First-principles data

corundum (Al₂O₃), La(Al) defect, charge +2, spin 1, about C1 symmetry, nucleus: Al with 6 O at 1.84 to 1.98 Å, 1.88 Å from the atom with the most spin | DD-PBE0 on HSE06 geometries (remark: the sign means little, as η is near 1) | e²qQ/h of ²⁷Al: 1.36 MHz
wurtzite AlN (P6₃mc), Cᵢ defect, charge +1, spin 1/2, about Cs symmetry, nucleus: Al with 4 N at 1.85 to 1.91 Å, 1.91 Å from the atom with the most spin | HSE06 | e²qQ/h of ²⁷Al: 16.8 MHz | ηQ: 0.22 | site spin magnetisation (Voronoi-cell integration): 0.010 electrons | PAW-sphere s spin population of the atom: -0.001 electrons | p contribution to the site's PAW-sphere spin magnetisation: -0.001 electrons | Nd↑ − Nd↓ in the atom's PAW sphere: 0.003 electrons